First-principles data

MS-B86bl predicts that Br substituting for Se in Bi3Te2Se2 (C2/m) (10% Br) has a DOS within ~0.4 eV of E_F of 0.387 states/eV per atom.

DFT-PBEsol gives tetragonal Mn2Ir9Rh (#123) a DOS within ~0.4 eV of E_F of 0.980 states/eV per atom, a spin polarization near the Fermi level of 14.07 % and a maximum site-projected spin moment of 2.091 μB.

optPBE-vdW predicts that Al substituting for Sn (9-fold site) in Ca2NiSn2 (C2/m) (1 in 12) has a DOS within ~0.4 eV of E_F of 0.584 states/eV per atom.

DFT (r2SCAN) predicts that the neutral F interstitial (F_i) in tetragonal BaCaTa2O6 (#123) (30-atom simulation cell) has a DOS within ~0.4 eV of E_F of 0.226 states/eV per atom.

vdW-DF3-opt1 predicts that O substituting for N in Ta4Al2CN (P-3m1) (1 in 4) has a DOS within ~0.4 eV of E_F of 0.359 states/eV per atom.

r²SCAN+D3(BJ) predicts that a 2D sheet of orthorhombic CuCN2 (#63) (layer count 2) (remark: doubtful) has a DOS within ~0.4 eV of E_F of 0.198 states/eV per atom.

DFT-PBEsol predicts that a neutral Rh-on-La antisite (Rh_La) in tetragonal LaRhSn5 (#123) (28-atom simulation cell) has a DOS within ~0.4 eV of E_F of 0.465 states/eV per atom.

r²SCAN+SOC predicts that WMo (R3) has a DOS within ~0.4 eV of E_F of 0.478 states/eV per atom.

rev-vdW-DF2 gives Pd incorporated on the Pt sublattice (Pd_Pt) in cubic PtZn7 (#225) (Pd doping level: 25%) a DOS within ~0.4 eV of E_F of 0.259 states/eV per atom.

r²SCAN+SOC gives the neutral H interstitial (H_i) in triclinic ScZr4N (#2) (36-atom simulation cell) a DOS within ~0.4 eV of E_F of 0.847 states/eV per atom.

r²SCAN+rVV10 predicts that a neutral Ta-on-Co antisite (next to 2 Co, 2 Ir, 6 Ru and 2 Ta) in TaRu3IrCo3 (P-4m2) (32-atom cell) has a DOS within ~0.4 eV of E_F of 1.066 states/eV per atom.

r²SCAN+SOC predicts that a neutral Ti-on-Te antisite (Ti_Te) in cubic Ti3Te (#223) (32-atom simulation cell) has a DOS within ~0.4 eV of E_F of 1.321 states/eV per atom.

optPBE-vdW predicts that Ta incorporated on the Ti sublattice (Ta_Ti) in orthorhombic TiRhPdCu (#47) (1/8 substitution) has a DOS within ~0.4 eV of E_F of 0.570 states/eV per atom.

DFT-PBEsol predicts that K substituting for Sr in SrAu4In (F-43m) (12.5% K) has a DOS within ~0.4 eV of E_F of 0.491 states/eV per atom.

hybrid DFT (HSE06) gives Ce incorporated on the Ta sublattice (Ce_Ta) (3-fold site) in ε-TaN (#189) (1/18 substitution) a DOS within ~0.4 eV of E_F of 0.076 states/eV per atom.

DFT (r2SCAN) predicts that In incorporated on the Mg sublattice (In_Mg) in cubic MgHfNiZn (#216) (1/8 substitution) has a DOS within ~0.4 eV of E_F of 0.449 states/eV per atom.

hybrid DFT (HSE06) gives Pd incorporated on the Ru sublattice (Pd_Ru) in trigonal Ru2Co (#164) (1/18 substitution) a DOS within ~0.4 eV of E_F of 0.529 states/eV per atom, a spin polarization near the Fermi level of -2.64 % and a maximum site-projected spin moment of 2.334 μB.

hybrid DFT (HSE06) gives orthorhombic Hf5TiCuTe2 (#38) a DOS within ~0.4 eV of E_F of 0.406 states/eV per atom and an excess enthalpy over a mechanical mixture of P-62m Hf6CuTe2 and P-62m Ti6CuTe2 of 24.07 meV/atom.

DFT (r2SCAN) predicts that Ta substituting for Nb in Zr3NbN4 (R-3m) (1 in 4) has a DOS within ~0.4 eV of E_F of 0.352 states/eV per atom.

HSEsol predicts that a neutral Nb vacancy (site 3 of 4) in TaNb7N5 (Amm2) (26-atom cell) has a DOS within ~0.4 eV of E_F of 0.350 states/eV per atom.

HISS gives orthorhombic NbRh (#51) a DOS within ~0.4 eV of E_F of 0.665 states/eV per atom.

WC gives a neutral Y vacancy (next to 2 Sn and 4 Te) in Y5SnTe4 (I4/m) (30-atom cell) a DOS within ~0.4 eV of E_F of 0.403 states/eV per atom.

r²SCAN+rVV10 predicts that Pd incorporated on the Cu sublattice (Pd_Cu) in tetragonal Nb4CuSi (#124) (1/8 substitution) has a DOS within ~0.4 eV of E_F of 0.822 states/eV per atom.

hybrid DFT (HSE06) predicts that a neutral Pt-on-Au antisite (Pt_Au) (site 2 of 3) in monoclinic PtAu2Cu3 (#12) (36-atom simulation cell) has a DOS within ~0.4 eV of E_F of 0.218 states/eV per atom.